Calculated properties

Ti$_2$Cu$_3$Ag (P-6m2) by HSE → longitudinal acoustic velocity (polycrystalline average) 5.055 km s⁻¹, polycrystalline transverse sound velocity 2.559 km s⁻¹, θ$_D$ from elastic constants 352.4 K
MgYPdAu (F-43m) by SevenNet-l3i5 (machine-learned potential) → longitudinal acoustic velocity (polycrystalline average) 3.223 km s⁻¹, polycrystalline transverse sound velocity 0.714 km s⁻¹, θ$_D$ from elastic constants 89.15 K